crystal	space group	system	theory	remark	result
indium gallium zinc oxide (ZnInGaO4)	R3m, #160	point defect Ce_{Ga}	r2SCAN meta-GGA	-	number of unpaired electrons in the +1 charge state 0.0; number of unpaired electrons in the 0 charge state 1
bare (100) face of TiN	-	Cl atom (bonded to Ti of the surface; one of 2 alike) of reacted Cl2 (split into 2 × Cl (on Ti)), areal coverage of 0.86 per square nanometer	RPBE ΔSCF on r2SCAN+rVV10 geometries	its lab check passed, but had no case like this; other products may be lower	Fermi-referenced Cl 2p3/2 XPS binding energy calibrated to a single measured peak 197.99 eV
aqueous-phase Si–H hydrolysis by H2O in the Si(SiH3)3-H cluster model of Si	-	+3 explicit H2O, pure H2O, associative	ωB97M-V/SMD//B3LYP-D4	this method missed its lab check	gas-phase electronic energy term in the Gibbs free energy barrier ΔG‡ at 25 °C 147.6 kJ mol⁻¹; ΔΔG‡_solv (continuum model, 25 °C) -38.0 kJ mol⁻¹; ZPE contribution to ΔG‡ at 25 °C -9.9 kJ mol⁻¹; thermal enthalpy component of the free energy barrier at 25 °C -1.5 kJ mol⁻¹; −TΔ‡S (25 °C) 46.9 kJ mol⁻¹
a-HfO2 (6.7 OH/nm²)	-	reaction O-H* + AsH3 → O-AsH2* + H2, 1.19 nm² periodic slab model	r2SCAN+rVV10	one patch of a glass that a learned potential made	Bader charge of the reacting O atom at the transition state -1.24 e; Bader charge of the reacting As atom at the transition state 1.05 e
amorphous phase of In-Ga-Zn-O with 2:1:2 cation stoichiometry	-	O atom (neighbours Ga at 1.95 Å (which has 5 O), Zn at 1.99 Å (3 O), Zn at 2.10 Å (6 O), Zn at 2.25 Å (5 O); 3.06 Å from the defect) at an O vacancy holding one H (charge 0; as H on metal; the missing O was bonded to 2 In and 2 Zn; nearest metals Zn at 1.9 Å, In at 2.1 Å, In at 2.3 Å, Zn at 2.4 Å and Ga at 2.7 Å)	r2SCAN meta-GGA	a learned potential made the glass; it may ionize in a larger cell; this form is never the stable one in HSE06	Ns↑ − Ns↓ in the atom's PAW sphere 0.009 electrons; p spin population ρp inside the atom's PAW sphere 0.085 electrons
a-WO3 with 4.1 OH/nm² (W native oxide model)	-	reaction O-H* + hexyne → O-(hexyne·H)* (hexyne = 3-hexyne), 1.46 nm² supercell, gas pressure 10 Pa	transition-state theory on rev-vdW-DF2//r2SCAN+rVV10	this method missed its lab check on sticking probabilities; one patch of a glass that a learned potential made; the product can fall back, so it assumes a further step that takes 1 s	log10 of the net turnover frequency in s⁻¹ at 150 °C, neglecting competing reactions -2.3; log10 of the net turnover frequency in s⁻¹ at 250 °C, neglecting competing reactions -2.0; log10 of the net turnover frequency in s⁻¹ at 350 °C, neglecting competing reactions -2.1; log10 of the net turnover frequency in s⁻¹ at 450 °C, neglecting competing reactions -3.6
4H-silicon carbide	P63mc, #186	point defect Cl_{i}, lowest-energy structure on the migration pathway	DFT (PBEsol)	not checked against measurements	relaxation volume in charge state +1 with the Fermi level at the valence band maximum 16.4 Å³; relaxation volume for q = +1, EF at the CBM 16.6 Å³
the reactant complex of the gas-phase protolysis MoF6 + N2H4 → Mo(NH2NH)F5 + HF	-	singlet	ωB97X-D3(BJ)	-	distance between the Mo and F atoms whose bond is broken in the reaction 1.86 Å; Mayer bond order (MBO) of the Mo–F bond cleaved during the reaction 0.92; distance between the H and N atoms whose bond is broken in the reaction 1.02 Å; Mayer bond order (MBO) of the H–N bond cleaved during the reaction 0.94; distance between the Mo and N atoms that become bonded in the reaction 2.26 Å; Mayer bond order of the Mo–N bond formed in the reaction 0.72
Ru-on-Ru(0001) thermal ALD (precursor: Ru(C5H5)(CO)2(CH3), reactant: O3)	-	doses: 10 Pa for 2 s then 100 Pa for 10 s, with 5 s purges	a mean-field microkinetic model on rev-vdW-DF2 (worse than guessing on published processes)	this model missed its lab check; the model has no sink for the precursor's carbon, so any that stays limits growth; rests on which adsorbates are assumed to crowd each other; the precursor may go on decomposing, so the real window may end far lower; the film may be impure	ALD window lower temperature limit, 50–400 °C scan 225 °C
quartz (silica)	P3221, #154	C_{O}–As_{Si} complex, charge 0, spin 1/2, about C1 symmetry, nucleus: O with 1 C at 1.35 Å and 1 Si at 1.64 Å, 1.35 Å from the atom with the most spin	r2SCAN on HSE06 geometries	in a test radical the isotropic part was over 25% off the all-electron value	isotropic hyperfine interaction with the oxygen-17 nucleus -38.6 MHz; b(¹⁷O) in A∥ = a + 2b -19.2 MHz
layered hexagonal (held flat) AlN with Sc on 41.7% of the cation sites	-	clamped to the wurtzite phase's (0001) plane at +1% biaxial strain, one quasi-random Al28Sc20N48 cell	HSE06 on r2SCAN+rVV10 geometries	not checked against measurements	energy above the wurtzite film 113.4 meV per formula unit
monoclinic (P21/c) ZrO2 with Ni on 9.38% of the cation sites and compensating vacancies on 4.69% of the O sites	-	stress-free, one quasi-random Zr29Ni3O61 cell	DFT (PBEsol)	the gap is narrow, which makes responses unsure	εr^S (static, mean) 19.6; ε_min^S (static, smallest principal value) 17.3; middle principal static relative permittivity at fixed strain 19.9; largest principal static εr at constant strain 21.6
an isolated pair of neutral Ca and Sn atoms	-	lowest electronic state found, classical scattering by the repulsive part of the potential, by centre-of-mass energy	scalar-relativistic LDA	not checked against measurements	momentum-transfer cross section at 100 eV 4.62 Å²; momentum-transfer cross section at 300 eV 2.73 Å²; momentum-transfer cross section at 1000 eV 1.41 Å²; momentum-transfer cross section at 3000 eV 0.705 Å²
unsupported w-ZnO(10-10) film (P6_3mc, 8 cation layers)	-	bare surfaces	r2SCAN on r2SCAN+rVV10 geometries	not checked against measurements	E_surf (mean of both faces) 1.1 J/m^2; excess energy over wurtzite bulk (P63mc) 146.1 meV per cation; absolute vacuum-level difference between the two surfaces 0.00 eV
monolayer of MoS2, then modified (S replaced by O: 2.9 per nm²)	-	recoil ejection of MoO from the surface, kick along the outward normal to the group MoO as a whole with ligands that it shared with its neighbours, which has 4 Mo-S, 1 Mo-O and 2 O-Mo bonds to the surface and whose Mo lies 1.66 Å below the highest atom, 1.40 nm² cell at 0 K	HSE06 on r2SCAN geometries	not checked against measurements	unrelaxed removal energy of neutral MoO (all atoms fixed) 15.38 eV
adsorbate-free Rh(111)	-	F atom (bonded to 3 Rh of the surface; one of 2 alike) of reacted NF3 (split into N (on Rh) and 3 × F (on Rh)), areal coverage of 1.01 per square nanometer	RPBE ΔSCF on r2SCAN+rVV10 geometries	its lab check passed, but had no case like this; other products may be lower	Fermi-referenced F 1s XPS binding energy calibrated to a single measured peak 682.67 eV
reaction Al(Me-amd)* → Al* + Me-amd* on Al-terminated RuAl(100)	-	Me-amd: N,N'-dimethylacetamidinate	r2SCAN+rVV10//rev-vdW-DF2	this method puts whole depositions too far uphill	energy change of the surface reaction, each species adsorbed on its own -0.23 eV
wurtzite AlN	P63mc	interstitial N, charge 0, spin 1/2, about Cs symmetry, nucleus: N with 1 N at 1.36 Å and 3 Al at 1.84 to 2.23 Å, part of the defect, 1.36 Å from the atom with the most spin	HSE06 hybrid DFT	-	isotropic ¹⁴N hfcc 4.45 MHz; b(¹⁴N) in A∥ = a + 2b 13.5 MHz; e²Qq/h (¹⁴N) -4.22 MHz; EFG asymmetry parameter η 0.85; net unpaired spin inside the atomic Voronoi polyhedron 0.216 electrons; Ns↑ − Ns↓ in the atom's PAW sphere 0.004 electrons
Al7BN8	Cm, #8	point defect Zr_{B}, alloy with an ordered atomic arrangement	HSE06 hybrid DFT	less sure for a partly filled d or f shell; a charge may not be stable; the carriers may be the host's own; the host's gap may be too narrow; this method missed its lab check	(0/−) charge transition level above the VBM 4.93 eV; (0/−) charge transition level below the CBM 0.12 eV; (−/2−) charge transition level above the VBM 5.00 eV; (−/2−) charge transition level below the CBM 0.06 eV
non-crystalline Ga2O3	-	Ga atom (bonded to 4 O at 1.86 to 1.90 Å) (the higher in coupling of 2 such), defect-free, melt-quenched sample 3	r2SCAN meta-GGA	such values missed their lab check; a learned potential made the glass	⁷¹Ga QCC (C_Q) 18.9 MHz; EFG asymmetry parameter η 0.83
gas-phase reaction SiH2(NHtBu)2 → SiH2(NH2)(NHtBu) + Me2C=CH2	-	-	transition-state theory on r2SCAN-D4//PBE0-D3(BJ)	not checked against measurements	lg(k∞/s⁻¹) at T = 200 °C -19.1; lg(k∞/s⁻¹) at T = 300 °C -13.5; lg(k∞/s⁻¹) at T = 400 °C -9.5
gas-phase reaction CH3C(CH3)2CH3 → CH3C(CH3)CH3 + CH3	-	-	rev-vdW-DF2//PBE0-D3(BJ)	-	ΔH_298K of reaction 349.4 kJ mol⁻¹
SiClF2(ads) → SiF2(ads) + Cl(ads) on Si-terminated tetragonal MoSi2(112)	-	-	optB88-vdW//rev-vdW-DF2	not checked against measurements	energy change of the surface reaction, each species adsorbed on its own -0.11 eV
wurtzite AlN alloyed with Sc at 45.8% of the cation sites	-	unstressed, disorder represented by a single Al26Sc22N48 quasirandom cell	r2SCAN+rVV10	the same calculation in HSE06 missed its lab check	calculated band gap (counting any defect levels) 3.2 eV